Compound, Symmetry, Theory, Formation energy [eV per atom]
pseudobrookite Ti2CoO5, -, HSE06 hybrid DFT, -2.81
C7H4OClF, "P21/c, monoclinic", HSE06+D3, -0.31
WSrN3, "P21/c, monoclinic", r2SCAN meta-GGA, -0.76
KAs4O6N3, "P6/mmm, hexagonal", r2SCAN meta-GGA, -0.98
Li3CuV4O12, C2, r2SCAN meta-GGA, -2.38
Cr2AlS4, "Fd-3m, cubic", r2SCAN meta-GGA, -1.08
InPtNd, "P-62m, hexagonal", r2SCAN meta-GGA, -1.09
GeSe2O6, "P21/c, monoclinic", r2SCAN meta-GGA, -1.12